We ran DFT-PBEsol on Cr_Zr at the prismatic ⟨a⟩ edge dislocation in hexagonal Zr (zirconium) (P6_3/mmc, #194) (b = 1/3⟨11-20⟩, ξ ∥ [0001], gliding on (1-100), periodic images of the defect 10.2 Å apart along the line) and found that its distance from Cr to its nearest atom (at the core) is 2.53 Å, its Löwdin charge of Cr (at the core) is 0.26 e, its distance of its best site from the core's centre is 1.8 Å and its excess Voronoi volume of its best site in the clean core is -4.2 %.